Computed values

At the DFT (r2SCAN) level, ScAl35N36 in P3m1 shows a net moment of 0.00 μB per atom.